First-principles data

crystal  space group  case  theory  remark  result
PdNi  R-3m  (10-10) surface, 5.3 Å film  DFT (LDA)  -  surface energy 2.29 J/m²
CdMg3O6Zn2  P3m1  Ag_{Mg} center (site 3 of 3), on 1 of 9 sublattice sites  DFT-PBE  doubtful: the moment doesn't fit the electron count, so bands are partly filled on this k-mesh  calculated widest gap near the Fermi level 0.792 eV; calculated gap between filled and empty levels 0.000 eV
C16 NiZr2  I4/mcm  Hf_{Zr} center, on 1 of 16 sublattice sites  DFT-PBE  -  density of states within about 0.4 eV of the Fermi level 1.172 states/eV per atom
ilmenite-type GeMnO3  -  neutral H_{i} center, 40-atom supercell  DFT-PBE  -  net spin moment of the cell 0.926 μB; largest spin moment on one atom 4.798 μB